Simulation summary

Q: What does RPA@r2SCAN give for NiS (Fm-3m, cubic) (remark: doubtful: it includes the strain energy of another functional's geometry)?
A: The formation energy is -0.3 eV/atom.
Experiment gives NiS (millerite, R3m) a formation enthalpy of -82 kJ/mol (298.15 K).

Q: What does MACE-MPA-0 (machine-learned potential) give for AlPd6Y (P4/mmm, tetragonal)?
A: The shear modulus (Hill average) is 48.40 GPa, the Young's modulus (Hill average) is 129.9 GPa, the elastic constant C11 is 186.8 GPa, the elastic constant C12 is 110.5 GPa, the elastic constant C13 is 117.2 GPa and the elastic constant C33 is 171.3 GPa.

Q: What does r²SCAN give for As2CaIr2 (I4/mmm, tetragonal) (at the lattice parameters of SrIr2As2)?
A: The lowest optical phonon at the zone centre (negative if imaginary) is 69.29 cm⁻¹.

Q: What does r2SCAN+D3(BJ) give for AgGaS2 (R3m, rhombohedral)?
A: The energy relative to the P3m1 structure is 33.19 meV/atom.